Calculated properties

r2SCAN+rVV10 run on ZnIn2Te4 (zinc indium telluride) in I-4, tetragonal, at 300 K finished: force from third-order IFCs as % of that from second-order IFCs at classical thermal displacements = 20, Γ_4ph as a percentage of Γ_total for heat-carrying phonons = 10, percentage of lattice thermal conductivity from wave-like tunnelling = 1